Calculated properties

| Compound | Symmetry | System | Functional | Remark | Result |
|---|---|---|---|---|---|
| LaAlO<sub>3</sub> (perovskite) | - | (001) film at +2% biaxial strain, space group Imma, pseudocubic axes a ≤ b, single domain at 0 K and fixed strain | r²SCAN+rVV10 with PBEsol's Born charges and ε∞ | not checked against measurements | smallest eigenvalue of the static dielectric tensor 24.0; middle eigenvalue of the static dielectric tensor 28.7; ε<sub>static</sub> (largest eigenvalue) 34.9 |
| hydroxylated α-cristobalite SiO<sub>2</sub>(101) (single silanols, 4.9 OH/nm²) | - | band of the symmetric Si-O stretch of O bonded to two Si (mixed with the symmetric Si-C stretch of CH3 bonded to Si; rock of CH3 bonded to Si; one mode per cell) at the reacting site after the step O-H* + SiMe2(NMe2)2 → O-SiMe2(NMe2)* + HNMe2, cell area 1.6 nm² | r²SCAN+rVV10 | such values missed their lab check in r2SCAN+rVV10; the product may have lower forms; less sure, as it couples to atoms that were held | ν̃_harm 725 1/cm |
| the reaction NH3* + O* → NH2* + OH* on Al/Ir-terminated IrAl(110) | - | - | rev-vdW-DF2 | this method missed its lab check; the saddle has no imaginary mode on a rigid slab | activation energy relative to the separately adsorbed reactants 0.90 eV |
| RuSi | Pm-3m | in tension along [110], other stresses relaxed | DFT (r2SCAN) | not checked against measurements; approximate; only a few wavevectors were tested | critical true stress σ<sub>c</sub> (phonon instability occurs first) 16.1 GPa; tensile engineering strain at first instability 6.6 % |
| [MoOCl(OH)<sub>2</sub>(H<sub>2</sub>O)<sub>2</sub>] (solvent: water) | - | spin doublet, distorted octahedral coordination | ωB97M-V/SMD//B3LYP-D4 with no outer waters | - | atomic spin population of molybdenum 0.98 |
| CaRhSn2 | Cmcm | r2SCAN structure, axes a < c < b | PBEsol + Boltzmann transport with a constant mean free path | the same calculation in r2SCAN missed its lab check | single-band carrier concentration at 295 K from the absolute value of the mean R<sub>H</sub> 4.06 ×10²² cm⁻³; μ<sub>Hall</sub>/ℓ (T = 295 K, MFP ℓ in nm) 0.840 cm2/V·s |
| low-density amorphous InGaZnO<sub>4</sub> (4.75 g/cm³) | - | Zn atom (bonded to 4 O; 3.02 Å from the defect) at an O vacancy holding two H (charge 0; as two H on metals; the missing O was bonded to 2 In and 1 Ga; nearest metals Ga at 1.7 Å, In at 2.0 Å, In at 2.4 Å, Ga at 3.3 Å and Zn at 3.8 Å) | LAK on r²SCAN geometries | such values missed their lab check; a learned potential made the glass | ⁶⁷Zn quadrupole coupling C_Q (eQV_zz/h) 31.4 MHz |
| amorphous 10:1:1 indium-gallium-zinc oxide | - | O atom (neighbours In at 2.05 Å (which has 4 O), In at 2.05 Å (5 O), In at 2.07 Å (5 O)), quenched structure 3, no defects, broadening of 1 eV, energy axis shifted so the ZnO peak matches experiment | LAK with a full core hole on r²SCAN geometries | not checked against measurements; a learned potential made the glass | O K-edge XAS peak cross-section (1st of 3 peaks) 0.76 Mb; peak absorption cross section at the oxygen K edge (2nd peak out of 3) 0.78 Mb; O K-edge XANES intensity at the top of peak 3 of 3 (as a cross section) 0.76 Mb |
| adsorbed CH<sub>3</sub>I on Si-terminated tetragonal WSi<sub>2</sub>(112) | - | - | optB88-vdW//rev-vdW-DF2 | the same calculation in rev-vdW-DF2 missed its lab check on binding energies | ΔG<sub>ads</sub> (harmonic approximation, 200 °C, 10 Pa) 0.53 eV; ΔG<sub>ads</sub> (harmonic approximation, 300 °C, 10 Pa) 0.74 eV; ΔG<sub>ads</sub> (harmonic approximation, 400 °C, 10 Pa) 0.95 eV |
| helium–germanium neutral-atom pair in isolation | - | CM-frame energies, classical scattering off the repulsive wall of the lowest electronic state found | scalar-relativistic MP2 | not checked against measurements | σ<sub>m</sub> at 100 eV 1.34 Å²; σ<sub>m</sub> at 300 eV 0.635 Å²; σ<sub>m</sub> at 1000 eV 0.240 Å²; σ<sub>m</sub> at 3000 eV 0.0871 Å² |
| amorphous-phase Hf<sub>2</sub>Si<sub>2</sub>O<sub>5</sub>N<sub>2</sub> | - | reaction Hf-O + HF → Hf-F + H-O of one molecule with one Hf-O bond, one site chosen for a low-lying TS, d(Hf–O) = 2.02 Å, ∠Hf–O–Hf = 104°, 6 O on the attacked Hf, 2 Hf on the leaving O | PBE0-D3(BJ) on r²SCAN+rVV10 geometries | the same calculation in r2SCAN+rVV10 missed its lab check on reaction energies; a learned potential made the glass; other bonds change too; the search is unsure in glasses with a metal; the molecule falls apart with no barrier; the attacked bond doesn't fully break; includes a lasting rearrangement of the glass | energy of the product minus that of the free molecule plus the empty glass -2.03 eV |
| elementary step CHOH* → HCO* + H* at the Al/Ni-terminated (110) surface of NiAl | - | - | harmonic transition-state theory on RPBE//rev-vdW-DF2 | - | log10 k<sub>fwd</sub> (s⁻¹) at 200 °C 7.6; log10 k<sub>fwd</sub> (s⁻¹) at 300 °C 8.6; log10 k<sub>fwd</sub> (s⁻¹) at 400 °C 9.2; 300 °C reverse rate constant per site at unit coverages, log10(k/s⁻¹) 1.8 |
| gas-phase reaction Ge(OMe)4 → Ge(OMe)3 + OMe | - | - | a collision-limit estimate on CCSD(T)//PBE0-D3(BJ) | not checked against measurements | maximum possible log10 k∞ at 200 °C, k∞ in s⁻¹ -24.0; maximum possible log10 k∞ at 300 °C, k∞ in s⁻¹ -16.4; maximum possible log10 k∞ at 400 °C, k∞ in s⁻¹ -11.1 |
| unsupported 8-cation-layer (011) slab cleaved from ferroelectric o-Hf<sub>0.5</sub>Zr<sub>0.5</sub>O<sub>2</sub> (Pca21) | - | both faces modified, each with 2 × (2 F replacing one O) per 37 Å² cell, Hf and Zr occupying alternate planes, polar along c | r²SCAN+rVV10 | not checked against measurements; the k-mesh can miss a band edge | electron affinity (EA) based on the bulk conduction band edge, on the face with positive polarisation charge 4.24 eV; EA (bulk band edge, negative polar face) 5.90 eV |
| tetragonal (P42/nmc) ZrO2 with Al on 6.25% of the cation sites and W on 3.12% of the cation sites | - | stress-free, one quasi-random Zr29Al2WO64 cell | r²SCAN+rVV10 | the tetragonal cell is distorted, and is tetragonal only on average | effective coordination number of Al 4.0; mean bond length at Al sites 1.810 Å; effective coordination number of Zr 6.3; mean bond length at Zr sites 2.136 Å; effective coordination number of W 5.3; mean bond length at W sites 1.888 Å |
| C14 Laves phase Mg<sub>2</sub>Cu<sub>3</sub>Si | - | r2SCAN-relaxed structure | r²SCAN + Boltzmann transport with a constant mean free path | this method missed its lab check; so anisotropic that a polycrystal's value can lie far from the mean | single-band carrier concentration at 295 K from the absolute value of the mean R<sub>H</sub> 4.50 ×10²² cm⁻³; μ<sub>Hall</sub>/ℓ (T = 295 K, MFP ℓ in nm) 0.947 cm2/V·s |
| wurtzite AlN | - | (0001) film at +1% biaxial strain, uniform polarization reversal through the layered hexagonal structure | DFT (LDA) | - | half of the polarisation reversal 2P_s along the c-axis 131.0 μC/cm2 |
| non-polar orthorhombic (Pbcn) HfO2 with Zr on 25% of the cation sites, with the dopants filling adjacent cation planes in turn, normal to the polar phase's a axis | - | fully relaxed Hf<sub>24</sub>Zr<sub>8</sub>O<sub>64</sub> supercell | r²SCAN+rVV10 | not checked against measurements | energy relative to the polar orthorhombic Pca2_1 phase 78.0 meV per formula unit |
| paratellurite (tellurium dioxide) | - | Al<sub>i</sub> defect | G0W0@r²SCAN + r²SCAN relaxation energies | a lower state may be missing; the host's gap may be too narrow; the carriers probably lie mostly on the host's atoms; not converged with the cell's size; not checked against measurements | (3+/+) defect level above the top of the valence band 2.36 eV |
| precursor complex for gas-phase conversion of Si(OCH<sub>3</sub>)<sub>3</sub>(CH<sub>2</sub>CH<sub>2</sub>CH<sub>3</sub>) and Si(O)(OSiH<sub>3</sub>)<sub>3</sub> into Si(OCH<sub>2</sub>)(OCH<sub>3</sub>)<sub>2</sub>(CH<sub>2</sub>CH<sub>2</sub>CH<sub>3</sub>) and Si(OH)(OSiH<sub>3</sub>)<sub>3</sub> | - | doublet; second reactant: a molecular model of a non-bridging oxygen, which is an Si-O radical; surface modeled: silica | r²SCAN-D4//ωB97X-D3(BJ) | not checked against measurements | ΔH(298 K) relative to separated reactants -52.6 kJ/mol |
| Li<sub>2</sub>CdPb | F-43m | r2SCAN-relaxed structure | DFT-PBEsol | the lattice has imaginary phonons at 295 K in one or more functionals | specific Sharvin conductance, (001) plane 0.224 ×10¹⁵ S/m²; specific Sharvin conductance, (110) plane 0.213 ×10¹⁵ S/m²; specific Sharvin conductance, (111) plane 0.213 ×10¹⁵ S/m² |
| SiO<sub>2</sub> glass with six Si atoms per OH group (represented by Si<sub>36</sub>O<sub>75</sub>H<sub>6</sub>) | - | one triplet O2 molecule, in the limiting constriction of one cell, whose centre lies 0.63 Å from the nearest atom of the undistorted network, shortest contact 1.97 Å for O···H | rev-vdW-DF2 on r²SCAN+rVV10 geometries | not checked against measurements; the glass is a bond-switching model; the search can miss sites where the gas takes an electron or reacts | activation energy of permeability (peak of the lowest-barrier path across the glass, gas-phase reference) 0.73 eV; activation energy for diffusion, from the most stable site to the top of the easiest path through the glass 0.97 eV |
| gaseous Co(SiH3)⁻ | - | quartet, anion of: (silyl)cobalt | ωB97X-D3(BJ) | a ground state's spin is unsure | stockholder (Hirshfeld) charge on Co -0.51 e; Hirshfeld partial charge on the silyl ligand -0.49 e; net Hirshfeld spin population at the Co site 2.84; Hirshfeld ρ<sub>spin</sub>(SiH₃) 0.16 |
| HfO<sub>2</sub>, tetragonal, S.G. P42/nmc | - | in-plane cell vectors of the polar phase's (101) plane scaled by 0% biaxial strain, own orientation of lowest energy | DFT (r2SCAN) | not checked against measurements | ε<sub>∞</sub> (mean) 4.74 |
| adsorbate-free Rh (111) facet | - | Al atom (bonded to H and 2 C, and to 3 Rh of the surface) of intact adsorbed AlHMe2, adsorption density 1.01 nm⁻² | PBEsol ΔSCF on r²SCAN+rVV10 geometries | its lab check passed, but had no case like this; its calibration, in a metal, may not carry over; at best metastable, as a reacted form is lower | Al 2p3/2 binding energy (referenced to the Fermi level, calibrated to one measured line) 72.74 eV |
| palladium–indium neutral-atom pair in isolation | - | zero of energy at infinitely separated atoms, lowest electronic state obtained | scalar-relativistic ωB97M-V | not checked against measurements | interaction potential at an internuclear distance of 0.35 Å 8713.0 eV; interaction potential at an internuclear distance of 0.4 Å 5997.0 eV; interaction potential at an internuclear distance of 0.45 Å 4323.5 eV; interaction potential at an internuclear distance of 0.5 Å 3213.6 eV; interaction potential at an internuclear distance of 0.6 Å 1834.4 eV; interaction potential at an internuclear distance of 0.7 Å 1048.0 eV |
| trifluoroacetylacetone (enol) adsorbed on bare Cu(111) | - | undissociated, 1.14 molecules/nm² | r²SCAN+rVV10 | - | adsorbate net charge from Bader analysis -0.10 e; work function change upon adsorption -0.62 eV |
| orthorhombic HfO<sub>2</sub>(100) film on an amorphous SiO<sub>2</sub> substrate | - | Si atom (bonded to 4 O at 1.59 to 1.64 Å; bonded to the added O; 0.5 Å into the amorphous SiO2 from the interface) at interstitial O (charge -2; 0.6 Å into the amorphous SiO2 from the interface) in a stack | hybrid DFT (HSE06) | one small model of the interface | ground-state Si partial charge from intrinsic atomic orbitals 1.74 e |
| a 3-atom Mo cluster on graphene | - | lowest flat-lying form | r²SCAN+rVV10 | - | shortest intracluster Mo–Mo distance 2.23 Å; shortest bond length to surface C 2.23 Å; cluster charge by Bader (QTAIM) partitioning 1.09 e; net Hirshfeld spin moment of the cluster 1.1 μ_B; cluster–support adhesion energy, E<sub>adh</sub> (gas-phase cluster fixed in the adsorbed geometry as reference, positive for binding) 2.02 eV |
| wurtzite Al0.75Sc0.25N with B on 8.33% of the cation sites | - | stress-free, one quasi-random Al32Sc12B4N48 cell, uniform polarization reversal through the layered hexagonal structure | HSE06 on r²SCAN+rVV10 geometries | not checked against measurements | polarization switching barrier 164.1 meV per formula unit |
| Mo Σ7 (321)[-111] symmetric tilt GB (bcc) containing C | - | one segregated atom for every 0.93 nm² of boundary | DFT-PBEsol | the same calculation in r2SCAN missed its lab check | lowest segregation energy, referenced to an interstitial site in bulk Mo (negative values favour segregation) -1.84 eV |
| amorphous 4:2:3 indium-gallium-zinc oxide | - | Zn atom (neighbours O at 1.93, 1.97, 2.05 and 2.05 Å; nearest metal Ga at 3.16 Å; 2.48 Å from the defect) at interstitial H (charge +1; as a hydroxyl; nearest metals Zn at 2.4 Å, Zn at 2.5 Å, Zn at 2.6 Å, In at 2.8 Å and In at 3.6 Å) | LAK on r²SCAN geometries | such values missed their lab check; a learned potential made the glass; includes a lasting rearrangement of the glass | ⁶⁷Zn quadrupole coupling C_Q (eQV_zz/h) -10.9 MHz; electric-field-gradient (EFG) asymmetry η 0.79 |